Calculated properties

* MoCr2MnAl2 (space group P4mm): DFT (r2SCAN) electrons per atom (filled shells, Al 3p) 2.3, band centre from the Fermi level (filled shells, Al 3p) -3.55 eV
* SnPdTm (space group P-62m): DFT (r2SCAN) formation energy -0.98 eV per atom
* CmMoO4Cl (space group Pc): DFT (r2SCAN) mean Bader basin volume (Cm) 17.1 Å³, mean Bader basin volume (Mo) 9.8 Å³, mean Bader basin volume (O) 13.6 Å³, mean Bader basin volume (Cl) 26.3 Å³
* Pd3K2Se4 (space group Fddd): r²SCAN+rVV10 mean Bader basin volume (K) 22.0 Å³, mean Bader basin volume (Pd) 20.5 Å³, mean Bader basin volume (Se) 29.5 Å³
* InBa2AsSe5 (space group Cmc21): r²SCAN+rVV10 energy above hull 36 meV/atom, cohesive energy 3.96 eV/atom, density 5.49 g/cm³
* Pt4Ca2GeSi3 (space group P-4m2): DFT (r2SCAN) electrons per atom (filled shells, Si 3p) 3.0, band centre from the Fermi level (filled shells, Si 3p) -4.10 eV
* HfNpCa2N4 (space group P2/m): DFT (r2SCAN) volume 14.1 Å³ per atom
* Ni4MgSc3 (space group R-3m): DFT (r2SCAN) width of hyperbolic range 0.00 eV, mean interband ε2 from 800 to 2500 nm 20